Formula	Case	Method	Remark	Phonon thermal conductivity at 300 K with the defect's mass mismatch but unchanged force constants [W/m-K]
3C-silicon carbide	calcium substituting for carbon, q = +3, spin 1/2, with off-center relaxation of Ca, defects at 1×10²⁶ m⁻³, phonon-electron scattering omitted	r²SCAN + T-matrix and Boltzmann transport	this method missed its lab check on dopants that give free carriers; leaves out scattering by the defect's spin or reorientation; may not be converged in the phonon mesh	340